crystal & symmetry & theory & distance to the next valence band [eV] \\
\hline
C18H14O2 & P-1 & r2SCAN+rVV10 & 0.38 \\
B3N3H3Br3 & Pnma & r2SCAN+rVV10 & 0.00 \\
Cs3LaBi2S6 & C2/m & r2SCAN+rVV10 & 0.18 \\
Cs2Ca2Si3O9 & Pc & r2SCAN meta-GGA & 0.00 \\
RbLi3Ta4O12 & Im-3 & r2SCAN meta-GGA & 0.00 \\
barium dihydride & Pnma & r2SCAN meta-GGA & 0.00 \\
CoSnS & P21/c & r2SCAN meta-GGA & 0.34 \\
calcium thiosilicate & P2_1/m & r2SCAN meta-GGA & 0.39 \\
C13H9NO6 & P-1 & r2SCAN+rVV10 & 0.08 \\
BaSrCdSb2 & Cmc21 & r2SCAN+rVV10 & 0.00 \\
Sb3O(PO4)3 & P21/m & r2SCAN meta-GGA & 0.78 \\
Na2Pb3ZrS6 & C2/m & r2SCAN meta-GGA & 0.71 \\
CeTh2O6 & P-3m1 & r2SCAN meta-GGA & 0.04 \\
Na2Li2OsO6 & P-31m & r2SCAN meta-GGA & 0.07 \\
Fr2Ga2As2O & C2/m & r2SCAN+rVV10 & 0.00 \\
C6H4Cl2O2 & P2_1/c & r2SCAN+rVV10 & 0.00 \\
monoclinic lanthanum orthotantalate & - & r2SCAN meta-GGA & 0.00 \\
Tl3NdY2Se6 & C2/m & r2SCAN+rVV10 & 1.03 \\
lithium orthothioborate & Pnma & r2SCAN meta-GGA & 0.00 \\
BaSrCa2Te4 & P2/m & r2SCAN+rVV10 & 0.01 \\
RbPBr3 & P-1 & r2SCAN+rVV10 & 0.26 \\
CsRb2AlSb2 & Ibam & r2SCAN+rVV10 & 0.15 \\
perovskite strontium hafnium sulfide & - & r2SCAN meta-GGA & 0.00 \\
Pr2Pd2O5 & P4_2/m & r2SCAN meta-GGA & 0.00 \\
KTl4F5 & I4/m & r2SCAN meta-GGA & 0.00 \\
AlSiSe & R-3m & r2SCAN+rVV10 & 0.09 \\
C13H9BrF3N & P2_1/m & r2SCAN+rVV10 & 0.17 \\
Ca4PdO6 & R-3c & r2SCAN meta-GGA & 0.00 \\
RbK3Cd2Sn2 & Pm & r2SCAN meta-GGA & 0.50 \\
Sc3SBr7 & P3m1 & r2SCAN+rVV10 & 0.00 \\
CsTlSeO3 & P-3m1 & r2SCAN meta-GGA & 0.57 \\
RbLiTl2Cl8 & R32 & r2SCAN+rVV10 & 0.00 \\